Measurements on Fe2O3 (R-3c) find an ordered moment of 5 μB (α, corundum, for Fe, approximate, neutron diffraction) and a saturation magnetisation of 0.00314 T (hematite, weak moment from spin canting). r2SCAN predicts that alpha-Fe2O3 (space group R-3c) has a highest magnetic moment on any atom of 3.70 Bohr magnetons, a saturation magnetization of 0.00 T and a lowest energy among non-FM spin configurations, referenced to FM of -398 meV per magnetic atom.
r2SCAN gives BiInSeS2 (space group P21/m) a shear modulus of elasticity of 15 GPa and an elastic modulus (E) of 39 GPa.
r2SCAN predicts that AlMoO₄ (space group Cmmm) has an E_f of -2.6 eV per atom.
r²SCAN+rVV10 gives RaBa(O₂)₂ (space group Cmmm) an E_f of -2.1 eV per atom.
HSE06 predicts that Sr₂BN₂F (space group Pnma) has a computed min. direct gap of 3.74 eV and a computed electronic band gap Eg with SOC included of 3.74 eV.
r2SCAN gives vysotskite (PdS) (space group P42/m) a CO adsorption energy (r2SCAN) of -1.276 eV.
r²SCAN+rVV10 predicts that GdH₂Cl (space group R-3m) has a volume of 15 Å³ per atom.
r2SCAN gives Zr3Cu4Ge4 (space group Immm) a magnetization M of 0.0 μB per atom.